First-principles data

Task: estimate the r²SCAN result for Ni4InSn6 (I-42m).
Answer: V_zz at the Ni nucleus -1.53 ×10²¹ V/m², nickel electric field gradient (EFG) asymmetry parameter 0.26, absolute value of eQV_zz/h at the nickel nucleus 5.98 MHz, highest-frequency Ni NQR line 3.02 MHz, V_zz at the In nucleus -4.16 ×10²¹ V/m² and indium electric field gradient (EFG) asymmetry parameter 0.00

Task: estimate the r²SCAN result for ZnPt2AuO6 (Cmmm).
Answer: V_zz at the Zn nucleus 5.56 ×10²¹ V/m², zinc electric field gradient (EFG) asymmetry parameter 0.30, absolute value of eQV_zz/h at the zinc nucleus 16.4 MHz and highest-frequency Zn NQR line 4.83 MHz